Computed values

[DFT (r2SCAN)] YCrWO6 [Pna21]: bulk modulus = 181 GPa
[r²SCAN+D4] H2Si2O3 (hydrogen silsesquioxane) [R-3]: bulk modulus = 12 GPa
[DFT (r2SCAN)] Ti3Si2 [P6_3/mmc]: bulk modulus = 149 GPa
[DFT (r2SCAN)] Zr2OsAl3 [P6_3/mmc]: bulk modulus = 156 GPa
[DFT (r2SCAN)] TaNb2Re3 [Cmmm]: bulk modulus = 285 GPa
[DFT (r2SCAN)] Na4CuCl5 [C2/m]: bulk modulus = 20 GPa
[DFT (r2SCAN)] LiCu5Mg3Zn4Al4Se16 [P1]: bulk modulus = 61 GPa
[DFT-PBEsol] Zr3Pd2N2 [R-3m]: bulk modulus = 183 GPa
[DFT (r2SCAN)] Na2Ti6C3O6 [C2/m]: bulk modulus = 131 GPa
[DFT (r2SCAN)] GaTiTe [P4/nmm]: bulk modulus = 82 GPa
[DFT (r2SCAN)] YScN2 [R-3m]: bulk modulus = 187 GPa
[DFT-PBEsol] L12 TiCo3: bulk modulus = 236 GPa